C4TaZr3 in Pm-3m, using the TaTi3C4 cell parameters; DFT-HSE06; density of states within about 0.2 eV of the Fermi level 0.163 states/eV per atom
Cu3Nb4 in P6/mmm; MS-PBEl; density of states within about 0.2 eV of the Fermi level 0.883 states/eV per atom
BaGa2Pd2Y in P-3m1; DFT-PBEsol; density of states within about 0.2 eV of the Fermi level 0.689 states/eV per atom; shear modulus (Hill average) 16.91 GPa; Young's modulus (Hill average) 46.63 GPa; elastic constant C11 106.2 GPa; elastic constant C12 60.97 GPa; elastic constant C13 49.16 GPa
Pd in R-3m; optPBE-vdW; density of states within about 0.2 eV of the Fermi level 2.426 states/eV per atom
Al4CuIrTa4 in Amm2; mBEEF; density of states within about 0.2 eV of the Fermi level 0.486 states/eV per atom
Al3Zn in C2/m; BLYP; density of states within about 0.2 eV of the Fermi level 0.394 states/eV per atom; mean Fermi velocity 12.44 10⁵ m/s
PtRh5 in P4/mmm; HSE12s+SOC; density of states within about 0.2 eV of the Fermi level 0.896 states/eV per atom
MoNTi in P4/nmm; DFT-HSE06; density of states within about 0.2 eV of the Fermi level 0.381 states/eV per atom; shear modulus (Hill average) 151.1 GPa; Young's modulus (Hill average) 383.5 GPa; elastic constant C11 502.3 GPa; elastic constant C12 89.08 GPa; elastic constant C13 201.3 GPa
Mo3Rh in P6_3/mmc; OFR2; density of states within about 0.2 eV of the Fermi level 1.180 states/eV per atom
Ta3Ru in Pm-3n; WC; density of states within about 0.2 eV of the Fermi level 0.646 states/eV per atom
MgNi in P4/mmm; r2SCAN+SOC; density of states within about 0.2 eV of the Fermi level 0.415 states/eV per atom
AsLaRu2Si in I4mm, under biaxial strain of -1% in the (001) plane; LDA+SOC; density of states within about 0.2 eV of the Fermi level 0.480 states/eV per atom
Co2NiSn2 in R3m; AM05; density of states within about 0.2 eV of the Fermi level 0.734 states/eV per atom
Ti3SnC in Pm-3m; DFT-HSE06; density of states within about 0.2 eV of the Fermi level 0.501 states/eV per atom
AsGe2Ti3Zr3 in P-62m; DFT (LDA); density of states within about 0.2 eV of the Fermi level 0.390 states/eV per atom
Pt3In in P63/mmc; HSEsol+SOC; density of states within about 0.2 eV of the Fermi level 0.613 states/eV per atom